First-principles data

We ran r2SCAN+D3(BJ) on rhombohedral S [R-3m] and found that its density is 2.471 g/cm³, its mean distance to the nearest neighbour is 1.879 Å, its lattice constant c is 14.77 Å and its mean distance from the S site to its first shell of neighbours is 1.879 Å. As measured, S (phase not stated) has a density of 2 g/cm³ (293 K, lower of two allotrope values).
When orthorhombic ordered Co2Si0.5Ge0.5 [Pmn2_1] is calculated with r²SCAN, the density is 8.540 g/cm³, the mean distance to the nearest neighbour is 2.323 Å, the lattice constant a is 3.754 Å, the lattice constant b is 4.937 Å, the lattice constant c is 7.060 Å and the mean distance from the Co site to its 13 nearest neighbours is 2.539 Å.
When monoclinic ordered Ba0.5Sr0.5CoRh2In4 [P2/m] is calculated with r²SCAN, the density is 8.046 g/cm³, the mean distance to the nearest neighbour is 2.800 Å, the lattice constant a is 7.734 Å, the lattice constant b is 4.464 Å, the lattice constant c is 10.32 Å and the β of the conventional cell is 104.4 °.
We ran PBEsol on orthorhombic SnMn3N [Cmcm] and found that its density is 8.179 g/cm³, its mean distance to the nearest neighbour is 2.064 Å, its lattice constant a is 2.980 Å, its lattice constant b is 10.51 Å, its lattice constant c is 7.717 Å and its mean distance from the Mn site to its 2 nearest neighbours is 1.935 Å.
When NbTa4Mo [C2/m] is calculated with r²SCAN, the density is 14.34 g/cm³, the mean distance to the nearest neighbour is 2.783 Å, the lattice constant a is 9.848 Å, the lattice constant b is 4.615 Å, the lattice constant c is 5.704 Å and the β of the conventional cell is 125.4 °.
When monoclinic Ag2SbGaTe4 [C2] is calculated with r²SCAN, the density is 5.607 g/cm³ and the mean distance to the nearest neighbour is 2.729 Å.
When cubic GaEr3O [Pm-3m] is calculated with PBEsol, the density is 9.725 g/cm³, the mean distance to the nearest neighbour is 2.516 Å, the lattice constant a is 4.646 Å and the mean distance from the Er site to its 2 nearest neighbours is 2.323 Å.
We ran PBEsol on trigonal Al2Ti6Ni3Ir [P3m1] and found that its density is 6.942 g/cm³, its mean distance to the nearest neighbour is 2.480 Å, its lattice constant a is 4.325 Å, its lattice constant c is 10.48 Å and its mean distance from the Ti site to its first shell of neighbours is 2.806 Å.
When tetragonal Pb2CuAgBa [P4/nmm] is calculated with r²SCAN, the density is 8.982 g/cm³, the mean distance to the nearest neighbour is 2.944 Å, the lattice constant a is 4.901 Å, the lattice constant c is 11.13 Å and the mean distance from the Pb site to its first shell of neighbours is 2.826 Å.
When orthorhombic CdMg3CsP3 [Pmm2] is calculated with r²SCAN, the density is 3.360 g/cm³, the mean distance to the nearest neighbour is 2.727 Å, the lattice constant a is 4.366 Å, the lattice constant b is 4.389 Å, the lattice constant c is 10.60 Å and the mean distance from the P site to its first shell of neighbours is 2.639 Å.
When trigonal Ag3PrSb2 [P-3m1] is calculated with PBEsol, the density is 8.860 g/cm³, the mean distance to the nearest neighbour is 2.860 Å, the lattice constant a is 4.606 Å, the lattice constant c is 7.222 Å and the mean distance from the Pr site to its 6 nearest neighbours is 3.154 Å.
We ran rev-vdW-DF2 on CrPt3S8 [C2/m] and found that its density is 6.978 g/cm³, its mean distance to the nearest neighbour is 2.384 Å, its lattice constant a is 9.763 Å, its lattice constant b is 7.094 Å, its lattice constant c is 7.835 Å and its β of the conventional cell is 128.4 °.
When rhombohedral Ga4In3Sb3As4 [R3m] is calculated with r²SCAN, the density is 5.487 g/cm³, the mean distance to the nearest neighbour is 2.567 Å, the lattice constant a is 4.282 Å, the lattice constant c is 73.64 Å and the mean distance from the Sb site to its 4 nearest neighbours is 2.695 Å.
When monoclinic LuHO2 [P2_1/m] is calculated with PBEsol, the density is 8.483 g/cm³, the mean distance to the nearest neighbour is 1.590 Å, the lattice constant a is 4.229 Å, the lattice constant b is 3.519 Å, the lattice constant c is 5.801 Å and the β of the conventional cell is 109.4 °.
We ran r²SCAN on In8AsPS4 [Amm2] and found that its density is 5.337 g/cm³, its mean distance to the nearest neighbour is 2.705 Å, its lattice constant a is 12.27 Å, its lattice constant b is 4.187 Å, its lattice constant c is 13.96 Å and its mean distance from the In site to its first shell of neighbours is 2.923 Å.
When hexagonal NiIrRaSe6 [P-6m2] is calculated with r²SCAN (remark: doubtful: the cell's symmetry or starting geometry may have kept it from a lower structure), the density is 6.552 g/cm³, the lattice constant a is 6.528 Å and the lattice constant c is 6.528 Å.
We ran PBEsol on Rb2LiNiF6 [Fm-3m] (spins alternating (111) planes) and found that its density is 4.410 g/cm³ and its mean distance to the nearest neighbour is 2.112 Å.
When orthorhombic ScBiAu2Se4 [Amm2] is calculated with PBEsol, the density is 7.571 g/cm³, the mean distance to the nearest neighbour is 2.584 Å, the lattice constant a is 4.260 Å, the lattice constant b is 9.364 Å, the lattice constant c is 10.60 Å and the mean distance from the Au site to its 4 nearest neighbours is 2.605 Å.
When rhombohedral Sc2GeBr2 [R-3m] is calculated with r2SCAN+D3(BJ), the density is 4.361 g/cm³, the mean distance to the nearest neighbour is 2.729 Å, the lattice constant a is 3.854 Å, the lattice constant c is 28.63 Å and the mean distance from the Br site to its 3 nearest neighbours is 2.787 Å.
We ran PBEsol on monoclinic Cu2GeTe3 [Cm] and found that its density is 6.116 g/cm³, its mean distance to the nearest neighbour is 2.540 Å, its lattice constant a is 7.308 Å, its lattice constant b is 12.63 Å, its lattice constant c is 7.263 Å and its β of the conventional cell is 109.4 °. In experiments on Cu2GeTe3 (phase not stated), the density is 5.92 g/cm³.
When tetragonal BiY2S2 [I4/mmm] is calculated with r²SCAN, the density is 5.296 g/cm³, the mean distance to the nearest neighbour is 2.883 Å, the lattice constant a is 4.479 Å, the lattice constant c is 14.10 Å and the mean distance from the S site to its 4 nearest neighbours is 2.653 Å.
We ran PBEsol on tetragonal Ni2Au2Co [I4mm] and found that its density is 14.45 g/cm³, its mean distance to the nearest neighbour is 2.550 Å, its lattice constant a is 2.714 Å, its lattice constant c is 17.79 Å and its mean distance from the Au site to its 12 nearest neighbours is 2.690 Å.
When monoclinic ordered ZnS0.25Se0.25Te0.5 [C2/m] is calculated with r²SCAN, the density is 6.354 g/cm³, the mean distance to the nearest neighbour is 2.643 Å, the lattice constant a is 13.05 Å, the lattice constant b is 3.841 Å, the lattice constant c is 6.644 Å and the β of the conventional cell is 99.89 °.
When tetragonal ZnFe6Ge [P4/mmm] is calculated with r²SCAN, the density is 8.174 g/cm³, the mean distance to the nearest neighbour is 2.567 Å, the lattice constant a is 3.640 Å, the lattice constant c is 7.253 Å and the mean distance from the Zn site to its 12 nearest neighbours is 2.568 Å.